Computed values

compound & symmetry & method & mass loss as F2 in the first decomposition step [%] \\
\hline
CaRhF7 & P21 & r2SCAN meta-GGA & 6.9 \\
CdAgF5 & C2/c, no. 15 & r2SCAN meta-GGA & 6.0 \\